Simulation summary

cadmium strontium arsenide Cd2SrAs2 (P-3m1)
functional: GLLB-SC
calculated energy band gap: 0.75 eV

intermetallic Ca2AuMg (P4/mmm), in the Ca2AuAg lattice
functional: HSE06
calculated energy band gap: 0.00 eV

TaWSi2C4 (P3m1)
functional: rev-vdW-DF2
calculated energy band gap: 0.00 eV

Al6P2As3Sb (P-4m2)
functional: HISS
calculated energy band gap: 1.78 eV